Simulation summary

ordered Zr0.25Hf0.75Si (Pm), +2.4% biaxial strain in (001), no Poisson relaxation by GGA-PBE → average DOS within approximately ±0.2 eV of the Fermi level 0.242 states/eV per atom, E(ε) − E(0) 20.61 meV/atom, average in-plane normal stress (+ tensile, − compressive) 7.567 GPa
TaPt2Te6 (C2/m) by GGA-PBEsol → average DOS within approximately ±0.2 eV of the Fermi level 0.508 states/eV per atom
YAu2 (I4/mmm) by GGA-PBEsol → average DOS within approximately ±0.2 eV of the Fermi level 0.361 states/eV per atom, average vF 6.449 10⁵ m/s
Ag3Co (Imm2) by revTPSS → average DOS within approximately ±0.2 eV of the Fermi level 0.622 states/eV per atom, average vF 3.805 10⁵ m/s, spin polarization near the Fermi level -57.48 %, maximum local spin moment 1.910 μ_B
Au4PbBi (F-43m), +1.6% biaxial strain in (001), no Poisson relaxation by GGA-PBE → average DOS within approximately ±0.2 eV of the Fermi level 0.372 states/eV per atom, average in-plane normal stress (+ tensile, − compressive) 2.735 GPa
Mg3N (P6322) by AM05 → average DOS within approximately ±0.2 eV of the Fermi level 0.426 states/eV per atom
Ti4Si3Ge (P2/m) by GGA-PBE → average DOS within approximately ±0.2 eV of the Fermi level 0.533 states/eV per atom
Co4MgGe (P-6m2), pressure: 10 GPa by DFT-LDA → average DOS within approximately ±0.2 eV of the Fermi level 1.586 states/eV per atom, spin polarization near the Fermi level -57.76 %, maximum local spin moment 1.095 μ_B
MgSiSb2 (R-3m) by revPBE → average DOS within approximately ±0.2 eV of the Fermi level 0.549 states/eV per atom, average vF 6.963 10⁵ m/s
cubic Laves phase CaNi2 by GGA-PBE → average DOS within approximately ±0.2 eV of the Fermi level 0.929 states/eV per atom
IrPdNi2Si2Ge2 (Pm), (001) in-plane biaxial strain of +1.5% by r²SCAN → average DOS within approximately ±0.2 eV of the Fermi level 0.293 states/eV per atom, E(ε) − E(0) 5.290 meV/atom, average in-plane normal stress (+ tensile, − compressive) 3.923 GPa
PtCo3Ge2Si2 (Pm) by MS2 → average DOS within approximately ±0.2 eV of the Fermi level 0.313 states/eV per atom
InB3N3Sb (Pmm2), pressure: 4 GPa by PBE+D3(BJ) (remark: doubtful) → average DOS within approximately ±0.2 eV of the Fermi level 0.246 states/eV per atom
Ta4Nb2N3 (C2/m) by GGA-PBEsol → average DOS within approximately ±0.2 eV of the Fermi level 0.365 states/eV per atom
Zr2TaMoC4 (C2/m), (100) in-plane biaxial strain of +3% by GGA-PBE → average DOS within approximately ±0.2 eV of the Fermi level 0.401 states/eV per atom, E(ε) − E(0) 33.71 meV/atom, average in-plane normal stress (+ tensile, − compressive) 14.62 GPa
LuCo3P2 (P6/mmm), fixed HfCo3P2 cell by r²SCAN → average DOS within approximately ±0.2 eV of the Fermi level 0.440 states/eV per atom, maximum local spin moment 0.041 μ_B
TiSnTe4 (P2/m) by rev-vdW-DF2 → average DOS within approximately ±0.2 eV of the Fermi level 0.559 states/eV per atom
CaAgGe (P-62m) by vdW-DF-C09 → average DOS within approximately ±0.2 eV of the Fermi level 0.507 states/eV per atom
ReSeTe, two-dimensional structure by DFT-LDA → average DOS within approximately ±0.2 eV of the Fermi level 0.872 states/eV per atom
GeSi3C3Sn (P3m1) by LDA (VWN) → average DOS within approximately ±0.2 eV of the Fermi level 0.223 states/eV per atom
NbMoSe4 (P-6m2) by optB88-vdW → average DOS within approximately ±0.2 eV of the Fermi level 0.500 states/eV per atom
Os4Li3Si3 (C2/m) by revTPSS (remark: doubtful: the average over energy may be far from the value at the Fermi level itself, and can even change the other way) → average DOS within approximately ±0.2 eV of the Fermi level 0.544 states/eV per atom
cubic perovskite NdAlO3 (Pm-3m) by r2SCAN+rVV10 (remark: not the ground state) → average DOS within approximately ±0.2 eV of the Fermi level 1.419 states/eV per atom, spin polarization near the Fermi level 100 %, maximum local spin moment 2.711 μ_B
Ru4Ir3 (R-3m) by r²SCAN → average DOS within approximately ±0.2 eV of the Fermi level 0.883 states/eV per atom
ZrPtSi2 (Pmma), fixed TiPtSi2 cell by GGA-PBE → average DOS within approximately ±0.2 eV of the Fermi level 0.523 states/eV per atom
rock-salt AlAs (Fm-3m) by r²SCAN → average DOS within approximately ±0.2 eV of the Fermi level 0.347 states/eV per atom, average vF 7.432 10⁵ m/s, ΔE relative to Pa-3 184.6 meV/atom
NaCl-type HfC, pressure: 20 GPa by GGA-PBEsol → average DOS within approximately ±0.2 eV of the Fermi level 0.141 states/eV per atom, Drude ħω_p (rms average over x, y and z) 3.552 eV, directionally averaged resistivity–mean free path product 27.68 10⁻¹⁶ Ω m²
Re2SSeTe2 (P3m1), fixed W2SSeTe2 cell by r2SCAN+rVV10 → average DOS within approximately ±0.2 eV of the Fermi level 0.972 states/eV per atom
MoIr3 (Pm-3m) by GGA-PBE → average DOS within approximately ±0.2 eV of the Fermi level 0.821 states/eV per atom, average vF 4.499 10⁵ m/s
Ga2Al2N3As (Cm), (010) in-plane biaxial strain of +3% by GGA-PBEsol → average DOS within approximately ±0.2 eV of the Fermi level 0.090 states/eV per atom
AuCuIn2Sn6 (C2) by GGA-PBE (remark: doubtful) → average DOS within approximately ±0.2 eV of the Fermi level 0.418 states/eV per atom
SnPtSe4 (P-3m1) by DFT-LDA (remark: doubtful: the average over energy may be far from the value at the Fermi level itself, and can even change the other way) → average DOS within approximately ±0.2 eV of the Fermi level 0.195 states/eV per atom